First-principles data

| Formula | Space group | Functional | Result |
|---|---|---|---|
| hafnium vanadium oxide (Hf₃VO₈) | Pm | r2SCAN | maximum spin magnetic moment on a single atom 0.984 μB |
| Mg₄HfSiO₈ | P3m1 | rMS-RPBEl | enthalpy of formation -2.67 eV per atom |